DFT results

amorphous silicon zirconium aluminum oxynitride (Zr/(Si+Zr+Al) = 0.24, Al/(Si+Zr+Al) = 0.2, N/(N+O) = 0.1) by r²SCAN+rVV10 (remark: a learned potential made the glass) => mean Z*_Al 2.84 e, mean Z*_N -2.22 e, mean Z*_O -1.92 e, mean Z*_Si 3.34 e, mean Z*_Zr 4.48 e
a-C-Si (42 at.% Si, balance C, density 2.608 g/cm³) by r²SCAN+rVV10 (remark: a learned potential made the glass) => mean Z*_C -1.93 e, mean Z*_Si 2.66 e
amorphous silicon-hydrogen (52 at.% Si and 48 at.% H, density 2.115 g/cm³) by r²SCAN+rVV10 (remark: a learned potential made the glass) => mean Z*_H -0.61 e, mean Z*_Si 0.56 e
a-Se<sub>0.44</sub>Sb<sub>0.27</sub>As<sub>0.17</sub>Si<sub>0.12</sub> by r²SCAN+rVV10 (remark: a learned potential made the glass) => mean Z*_As -0.23 e, mean Z*_Sb 1.74 e, mean Z*_Se -1.67 e, mean Z*_Si 2.40 e
amorphous Ge40Te36Se24 by r²SCAN+rVV10 (remark: a learned potential made the glass) => mean Z*_Ge 2.32 e, mean Z*_Se -2.02 e, mean Z*_Te -1.21 e
a-Hf<sub>0.59</sub>Al<sub>0.34</sub>Ti<sub>0.07</sub>O<sub>1.83</sub> by r²SCAN+rVV10 (remark: a learned potential made the glass) => mean Z*_Al 3.00 e, mean Z*_Hf 4.89 e, mean Z*_O -2.30 e, mean Z*_Ti 4.56 e
a-Se<sub>0.83</sub>Sb<sub>0.1</sub>Ge<sub>0.07</sub> by r²SCAN+rVV10 (remark: a learned potential made the glass) => mean Z*_Ge 2.51 e, mean Z*_Sb 2.56 e, mean Z*_Se -0.52 e
amorphous Hf56Sc33Si11 oxynitride with 50% N by r²SCAN+rVV10 (remark: a learned potential made the glass) => mean Z*_Hf 4.69 e, mean Z*_N -3.17 e, mean Z*_O -2.61 e, mean Z*_Sc 3.69 e, mean Z*_Si 3.44 e
a-Se<sub>0.31</sub>Te<sub>0.28</sub>Ge<sub>0.22</sub>As<sub>0.19</sub> by r²SCAN+rVV10 (remark: a learned potential made the glass) => mean Z*_As 0.80 e, mean Z*_Ge 2.25 e, mean Z*_Se -1.55 e, mean Z*_Te -0.63 e
amorphous Hf68Nb17Si15 oxide by r²SCAN+rVV10 (remark: a learned potential made the glass) => mean Z*_Hf 4.99 e, mean Z*_Nb 5.68 e, mean Z*_O -2.35 e, mean Z*_Si 3.67 e
amorphous silicon-hydrogen (51 at.% Si and 49 at.% H, density 1.983 g/cm³) by r²SCAN+rVV10 (remark: a learned potential made the glass) => mean Z*_H -0.56 e, mean Z*_Si 0.54 e
amorphous Ge25S48Te27 by r²SCAN+rVV10 (remark: a learned potential made the glass) => mean Z*_Ge 2.59 e, mean Z*_S -1.41 e, mean Z*_Te 0.11 e